[PBEsol] Ti2Co2NiCuInSn (Pmm2): bulk modulus K = 165 GPa
[r²SCAN+rVV10] BaGe(BO3)2 (R-3c): bulk modulus K = 126 GPa
[r²SCAN] KTlHfTiTe4 (P2/m): bulk modulus K = 34 GPa
[r²SCAN] PbAlF7 (P21): bulk modulus K = 56 GPa
[r²SCAN+U] Lu2CuFeO5 (P31m): bulk modulus K = 146 GPa
[r²SCAN+rVV10] MgTe (magnesium telluride) (Fm-3m): bulk modulus K = 52 GPa
[r²SCAN+U] CuCrO4 (copper(II) chromate) (Cmcm): bulk modulus K = 82 GPa
[r²SCAN] Cu2V6O15 (P-1): bulk modulus K = 97 GPa
[r²SCAN] ZnCo2S4 (Fd-3m): bulk modulus K = 117 GPa
[PBEsol] Co4AgZn5 (C2221): bulk modulus K = 155 GPa
[r²SCAN+U+rVV10] Li7CdMn6Se7Br7 (P3): bulk modulus K = 34 GPa
[r²SCAN+rVV10] SrSn2 (P-3m1): bulk modulus K = 40 GPa
[r²SCAN] Ca4Mg3H14 (P-62m): bulk modulus K = 50 GPa
[r²SCAN] CuCl2 (copper(II) chloride) (I4_1/a): bulk modulus K = 17 GPa
[r²SCAN+U] SnVO4 (Cmmm): bulk modulus K = 234 GPa
[r²SCAN+U] HfMoO4 (C2/m): bulk modulus K = 230 GPa
[r²SCAN+rVV10] Zn2BeIn4Te9 (C2): bulk modulus K = 34 GPa
[r²SCAN+rVV10] PbS (lead sulfide) (P6_3/mmc): bulk modulus K = 59 GPa [experiment: PbS (galena, Fm-3m): bulk modulus = 52.88 GPa (298 K)]
[r²SCAN] rutile titanium dioxide (P4_2/mnm): bulk modulus K = 235 GPa [experiment: bulk modulus = 206 GPa (rutile)]
[r²SCAN+U] alpha-manganese sulfate: bulk modulus K = 68 GPa
[r²SCAN+U] CsMnIO6 (P2_1/m): bulk modulus K = 101 GPa
[r²SCAN] rock-salt ScAs (Fm-3m): bulk modulus K = 92 GPa
[r²SCAN+rVV10] MoOCl2 (C2/m): bulk modulus K = 51 GPa
[r²SCAN+U] LiMnF4 (C2/m): bulk modulus K = 64 GPa